Computed values

SevenNet-0+D3(BJ) (machine-learned potential) gives an ultrathin sheet of ZrS2 (-2% biaxial strain in its plane) a strain-induced change in total energy of 8.138 meV per atom and a mean normal membrane stress (tension positive) of -1.751 N/m. Stillinger-Weber (force field) gives ZnCd5Te6 in P31m (+2% biaxial strain in the (0001) plane, other dimensions held) a strain-induced change in total energy of 8.431 meV per atom and a mean in-plane normal stress in the tension-positive convention of 1.995 GPa. DFT (PBEsol) predicts that InGaN2 in Cm (-1% uniaxial strain along [010]) has a strain-induced change in total energy of 0.849 meV per atom and a uniaxial stress (+ tensile, − compressive) of -2.047 GPa. r2SCAN meta-GGA gives Mn6AuGaC2 in P4/mmm (+0.5% biaxial strain in the (100) plane) (remark: doubtful: it includes the strain energy of another functional's geometry) a strain-induced change in total energy of -2.578 meV per atom. MACE-MPA-0 (machine-learned potential) predicts that GeSi2O6 in C222 (+2.4% biaxial strain in the (100) plane) has a strain-induced change in total energy of 9.366 meV per atom and a mean in-plane normal stress in the tension-positive convention of 4.168 GPa. Stillinger-Weber (force field) predicts that an ultrathin sheet of WTe2 (+1% biaxial strain in its plane) has a strain-induced change in total energy of 2.336 meV per atom and a mean normal membrane stress (tension positive) of 0.996 N/m. PET-MAD-S 1.6 (machine-learned potential) gives Ge2BiSb3Te8 in R3m (-1% biaxial strain in the (0001) plane) a strain-induced change in total energy of 0.855 meV per atom and a mean in-plane normal stress in the tension-positive convention of -0.459 GPa. DFT (PBE) gives an ultrathin sheet of LiSbSe2 (+2% biaxial strain in its plane) a strain-induced change in total energy of 6.527 meV per atom and a mean normal membrane stress (tension positive) of 2.469 N/m. PET-OMat-S (machine-learned potential) gives GeSi13 in R3m (+3.6% biaxial strain in the (0001) plane, other dimensions held) a strain-induced change in total energy of 33.63 meV per atom and a mean in-plane normal stress in the tension-positive convention of 6.722 GPa. MACE-MPA-0 (machine-learned potential) predicts that GeSi6C6Sn in R3m (-1% uniaxial strain along [11-20]) (remark: doubtful) has a strain-induced change in total energy of 0.924 meV per atom and a uniaxial stress (+ tensile, − compressive) of -2.406 GPa. PET-OMat-S (machine-learned potential) gives ScGaO3 in C2/m (+1.2% biaxial strain in the (010) plane) a strain-induced change in total energy of 2.995 meV per atom and a mean in-plane normal stress in the tension-positive convention of 3.259 GPa. DFT-LDA gives 2H-WSe2 in P63/mmc (+1% biaxial strain in the (0001) plane) a strain-induced change in total energy of 2.713 meV per atom and a mean in-plane normal stress in the tension-positive convention of 2.388 GPa. DFT (PBEsol) predicts that Sr2HfTiO6 in P4/mmm (+0.5% uniaxial strain along [100]) has a strain-induced change in total energy of 0.228 meV per atom and a uniaxial stress (+ tensile, − compressive) of 1.286 GPa. DFT-LDA predicts that Bi2Te3 in R-3m (+1.5% biaxial strain in the (0001) plane) has a strain-induced change in total energy of 3.132 meV per atom and a mean in-plane normal stress in the tension-positive convention of 0.993 GPa. DFT (PBE) gives LaB2 in P6/mmm (+3% biaxial strain in the (11-20) plane, other dimensions held) (remark: doubtful) a strain-induced change in total energy of 17.27 meV per atom. DFT (PBEsol) gives HgCd7S6Te2 in P3m1 (+2% biaxial strain in the (0001) plane, other dimensions held) a strain-induced change in total energy of 7.063 meV per atom and a mean in-plane normal stress in the tension-positive convention of 2.242 GPa. DFT (PBEsol) predicts that LiHg3 in P6_3/mmc (+3.6% biaxial strain in the (0001) plane, other dimensions held) (remark: doubtful) has a strain-induced change in total energy of 13.24 meV per atom. MACE-MPA-0 (machine-learned potential) gives La2Ru6InSi3 in Pmm2 (-1.5% uniaxial strain along [001]) (remark: doubtful: it relaxed to a cell whose proportions differ from the given one's by over 8%) a strain-induced change in total energy of 0.427 meV per atom and a uniaxial stress (+ tensile, − compressive) of -0.423 GPa. GFN1-xTB (tight binding) gives In4P2AsSb in Pmm2 (+1.5% uniaxial strain along [010]) a strain-induced change in total energy of 0.963 meV per atom and a uniaxial stress (+ tensile, − compressive) of 0.744 GPa. PET-MAD-S 1.6 (machine-learned potential) gives tetragonal Ta5Si3 (-0.5% biaxial strain in the (110) plane) a strain-induced change in total energy of 1.061 meV per atom and a mean in-plane normal stress in the tension-positive convention of -2.100 GPa. rev-vdW-DF2 gives an ultrathin sheet of AlN (+0.8% biaxial strain in its plane) a strain-induced change in total energy of 3.394 meV per atom and a mean normal membrane stress (tension positive) of 1.611 N/m. EAM (force field) gives TiW in Cmmm (-3% biaxial strain in the (001) plane, other dimensions held) a strain-induced change in total energy of 45.14 meV per atom and a mean in-plane normal stress in the tension-positive convention of -15.47 GPa. PET-OMat-S (machine-learned potential) gives BaSrW2O8 in I-4 (+1.5% biaxial strain in the (001) plane) a strain-induced change in total energy of 2.438 meV per atom and a mean in-plane normal stress in the tension-positive convention of 1.527 GPa. Stillinger-Weber (force field) predicts that ZnCdSSe in Pm (+2% uniaxial strain along [010]) has a strain-induced change in total energy of 2.813 meV per atom and a uniaxial stress (+ tensile, − compressive) of 1.903 GPa.